Calculated properties

bare Ru(0001), surface Ru atom (bonded to 9 Ru, and to O and C of the adsorbate; level with the adsorbate-free surface's top heavy atom; one of 3 alike) beside intact adsorbed Cr(CO)6, coverage 0.99 per nm² / r2SCAN on r2SCAN+rVV10 geometries (remark: at best metastable, as a reacted form is lower) / Ru Bader charge (ground state) 0.20 e / Ru Bader charge (core-hole state, incl. hole charge) -0.12 e